Simulation summary

Within r2SCAN meta-GGA, C at the Σ5 (210)/[001] symmetric tilt GB in body-centred cubic Mo (substituting for Mo 1.0 Å from the boundary plane, one solute atom per 0.89 nm²) (remark: this method missed its lab check; the solute relaxes over 1 Å off that site) is found to have a segregation energy from an interstitial site in bulk Mo (negative if bound) of -1.94 eV.